Simulation summary

[ωB97M-V//ωB97X-D3(BJ)] an intermediate of the gas-phase ligand exchange WOCl4 + BH3 → WH(O)Cl3 + BH2Cl, singlet, with both the old and the new bonds (remark: not checked against measurements): enthalpy at 298 K relative to the separated reactants = -60.5 kJ/mol
[HSE] an O vacancy in amorphous In-Ga-Zn oxide (In:Ga:Zn = 1:3:6), mean over 11 sites with 1 Ga + 3 Zn around the O site (remark: a learned potential made the glass; not checked against measurements): lowest single-hop barrier (charge +2, the vacancy moves) = 0.72 eV
[RPBE on r²SCAN geometries] interstitially incorporated Al in amorphous Cu50Ta50, inserted into the largest voids, then relaxed, average over sites (remark: not checked against measurements; a learned potential made the glass): solution energy (against bulk Al) = -0.24 eV, solution energy at the easiest hop's saddle (against bulk Al) = 0.77 eV
[RPBE//rev-vdW-DF2] reaction RuO4(g) + 8/3 NH3(g) → Ru(s) + 4/3 N2(g) + 4 H2O(g), per Ru atom deposited (remark: this method missed its lab check, putting depositions too far uphill): electronic reaction energy = -3.83 eV, reaction free energy with each gas at 1 bar (200 °C) = -5.14 eV, reaction free energy with each gas at 1 bar (300 °C) = -5.40 eV, reaction free energy with each gas at 1 bar (400 °C) = -5.65 eV
[r²SCAN] amorphous In-Ga-Zn oxide (In:Ga:Zn = 5:1:3), O atom (bonded to 3 In and 1 Zn; 3.60 Å from the defect) at an O vacancy (charge 0; the missing O was bonded to 3 In and 1 Zn; nearest metals Zn at 1.6 Å, In at 2.0 Å, In at 2.2 Å, In at 2.4 Å and In at 3.6 Å) (remark: not checked against measurements; a learned potential made the glass; it may ionize in a larger cell; with the core hole its sign may differ): initial-state O 1s binding-energy shift (relative to its element's mean in the defect-free film) = -0.05 eV, initial-state O 1s binding-energy shift (relative to the same atom without the defect) = -0.02 eV
[rev-vdW-DF2] substitutional P at the Si site 0.3 Å below the Ni/Si-terminated NiSi(111) surface, cell edges b₀ < a₀ < c₀ (remark: this method missed its lab check on pure metals): substitution energy (P taken from gaseous PH3 minus 3/2 H2, Si returned to solid Si) = -0.59 eV, segregation energy (from the like site 4.9 Å deep, negative if this site is favored) = -0.43 eV
[r²SCAN with HSE06 band edges + a polaron self-interaction correction] rutile TiO2, boron interstitial (remark: a lower state may be missing; such peaks were too low in GaN): emission peak if radiative (hole capture at charge +2) = 2.52 eV
[HSE] sapphire (Al2O3), substitutional nitrogen impurity at the oxygen site paired with a substitutional nitrogen impurity at the oxygen site, spin-1 center in the +2 charge state, symmetry close to C1 (remark: such values missed their lab check; not corrected for spin contamination): zero-field splitting D (spin-spin part only) = 20244 MHz, size of the zero-field splitting E (spin-spin part only) = 187 MHz
[r²SCAN with semicore states] amorphous In-Ga-Zn-O (In:Ga:Zn = 2:1:3), O atom (bonded to 1 In, 1 Ga and 2 Zn at 1.92 to 2.23 Å), melt-quench model no. 1, without defects (remark: such values missed their lab check; a learned potential made the glass; the sign means little, as η is near 1): quadrupole coupling C_Q of ¹⁷O = 1.96 MHz
[r²SCAN] amorphous GaZnO_x (Ga/Zn = 5/1), O atom (bonded to 1 Ga and 2 Zn; 2.68 Å from the defect) at an O vacancy holding one H (charge -1; as H on metal; the missing O was bonded to 2 Ga and 1 Zn; nearest metals Ga at 1.2 Å, Ga at 1.8 Å, Zn at 2.5 Å, Ga at 3.3 Å and Ga at 3.3 Å) (remark: not checked against measurements; a learned potential made the glass; metals trap two of the electrons, and in HSE06 such forms are almost never as stable as charge +1; without the cell's charged background, about 0.2 eV higher per unit of positive charge; with the core hole its sign may differ): initial-state O 1s binding-energy shift (relative to its element's mean in the defect-free film) = -0.59 eV, initial-state O 1s binding-energy shift (relative to the same atom without the defect) = -0.08 eV
[rev-vdW-DF2//r²SCAN+rVV10] Si(111) whose top-layer Si atoms each carry one F, etch step (*Si)SiF3 + F(g) → *Si• + SiF4(g) (F• breaking the last Si-Si back bond; once the site has reacted with 2 F2), surface unit cell of 1.15 nm² (remark: not checked against measurements; an adsorbed atom starts beneath the surface): reaction energy (from the separated reactants to the separated products) = -4.94 eV
[transition-state theory on rev-vdW-DF2//r²SCAN+rVV10] TiN(111), with a full layer of O in the places of the next N, and H on one O in three, reaction O-H* + HfI4 → O-HfI3* + HI, 0.93 nm² cell, gas at 10 Pa (remark: not checked against measurements): Arrhenius activation energy of desorption of the gaseous product (250 °C) = 0.26 eV, log10 of the rate constant of desorption of the gaseous product in s⁻¹ (250 °C) = 12.2
[r²SCAN-D4/SMD//B3LYP-D4] reaction of F⁻ with the GeH(GeH3)(OH)–H cluster model of Ge that breaks the Ge–H bond in water, 3 extra explicit H2O, [etchant] = 1 M, associative pathway (remark: this method missed its lab check; rough, as its top isn't a saddle; ωB97M-V's barriers for Ge and SiGe are far above those from measured etch rates): Gibbs energy barrier at 25 °C (largest rise from the reactants or any minimum reached first) = 135.6 kJ/mol, log10 of the Eyring rate per bond in s⁻¹ (25 °C, 1 mol/L of etchant) = -11.0
[a collision-limit estimate on PBE0-D3(BJ)] the gas-phase reaction W(NH2)6 → W(NH2)5 + NH2 (remark: not checked against measurements): log10 of an upper bound on the high-pressure rate constant in s⁻¹ (200 °C) = -3.1, log10 of an upper bound on the high-pressure rate constant in s⁻¹ (300 °C) = 0.9, log10 of an upper bound on the high-pressure rate constant in s⁻¹ (400 °C) = 3.8
[B2GP-PLYP-D3(BJ)//ωB97X-D3(BJ)] ionizing electron–TiF2(NH3) collision in the gas phase that yields the TiF2 cation, a neutral NH3 fragment and 2 free electrons (remark: not checked against measurements): thermochemical threshold energy at 0 K = 9.10 eV
[r²SCAN] polar orthorhombic Hf0.5Zr0.5O2 whose cation sites are 6.25% La and 6.25% Al, with 3.12% of the O sites vacant to compensate, fully relaxed, single Hf14Zr14La2Al2O62 SQS (remark: not checked against measurements; the polar phase is strongly distorted): Hill bulk modulus = 181 GPa, Hill shear modulus = 72 GPa
[r²SCAN] amorphous In-Ga-Zn-O (In:Ga:Zn = 4:1:1), O atom (bonded to 2 In and 2 Ga; to 1 In and 2 Ga without the defect; 2.67 Å from the defect) at an O vacancy holding two H (charge 0; as two H on metals; the missing O was bonded to 3 In and 1 Ga; nearest metals In at 2.2 Å, In at 2.2 Å, In at 2.2 Å, Ga at 2.3 Å and In at 3.1 Å) (remark: such values missed their lab check; a learned potential made the glass): quadrupole coupling C_Q of ¹⁷O = 2.43 MHz, field-gradient asymmetry η = 0.87
[rev-vdW-DF2] β-Si3N4(0001) with 6.0 NH2 and 6.0 NH per nm², band of the C-H stretch of CH bonded to two C and Hf (8 modes per cell) at the reacting site after the step N-H* + Hf(MeCp)2Me(OMe) → N-Hf(MeCp)2(OMe)* + CH4, 1.5 nm² cell (remark: not checked against measurements; the product may have lower forms): infrared intensity (per cell, field normal to the surface) = 5.0 km/mol
[r²SCAN-D4//ωB97X-D3(BJ)] gaseous IrMeF⁻, singlet, rearranged, anion of: fluoro(methyl)iridium (remark: a ground state's spin is unsure): electronic energy of the triplet relative to the singlet = 0.22 eV
[r²SCAN] amorphous In-Ga-Zn oxide (In:Ga:Zn = 1:3:2), In atom (neighbours O at 2.06, 2.14, 2.24, 2.27, 2.34 and 2.46 Å; nearest metal Ga at 2.97 Å; 6.35 Å from the defect) at an O vacancy holding one H (charge 0; as H on metal; the missing O was bonded to 2 Ga and 1 Zn; nearest metals Ga at 1.7 Å, Zn at 2.0 Å, Ga at 2.8 Å, Ga at 3.3 Å and Ga at 3.3 Å) (remark: not checked against measurements; a learned potential made the glass; it may ionize in a larger cell; this method's Ga and In couplings were 30 to 70% too small in two measured radicals; the isotropic part lacks core polarization; this form is never the stable one in HSE06): isotropic ¹¹⁵In hyperfine coupling = 75.8 MHz, principal ¹¹⁵In hyperfine value (smallest in size) = 75.1 MHz, principal ¹¹⁵In hyperfine value (middle in size) = 75.1 MHz, principal ¹¹⁵In hyperfine value (largest in size) = 77.2 MHz
[PBEsol + Landauer transport] (10-15)[1-210] symmetric tilt grain boundary of hcp Hf (remark: the same calculation in r2SCAN missed its lab check): specific resistance = 2.94 fΩ m², mean electron reflection probability = 63.7 %, Landauer conductance per area = 0.2170 ×10¹⁵ S/m²
[a mean-field microkinetic model on r²SCAN+rVV10//rev-vdW-DF2 (worse than guessing on published processes)] thermal ALD cycle RhCp(CO)2/purge/H2O2/purge for Rh growth on Rh(111), doses: 10 Pa for 2 s then 100 Pa for 10 s, with 5 s purges (remark: this model missed its lab check; depends on steps whose barriers are unknown; the model has no sink for the precursor's carbon, so any that stays limits growth; no sign that the precursor is stable; the slab's lower magnetic state isn't used): highest temperature of the ALD window (scanned from 50 to 400 °C) = 400 °C
[rev-vdW-DF2//r²SCAN+rVV10] Ti(0001) with 0.8×10¹⁴ Cl/cm² on its terrace, etch step *TiCl + *Cl → TiCl2(g) (the Ti is an adatom, and takes Cl from the terrace), surface unit cell of 1.19 nm² (remark: not checked against measurements; its electronic state is in doubt; r2SCAN+rVV10's magnetism here may be an artefact; the open-shell product is less sure): reaction energy (to the separated products) = 4.91 eV, desorption energy of the gaseous product = 4.76 eV, desorption energy of the gaseous product (from its lowest adsorbed form found) = 4.95 eV
[HISS] O vacancy near the interface of SiO2 on both polar faces of 4H-SiC, 5.2 Å into the amorphous SiO2 from interface 1, the Si face, (0001), of 4H-SiC against SiO2, total charge 0, reaction: Si-Si + H2 → Si-H + H-Si (remark: one path at one site in one model; not checked against measurements): forward barrier = 2.08 eV, reverse barrier = 3.70 eV, reaction energy (final less initial state) = -1.62 eV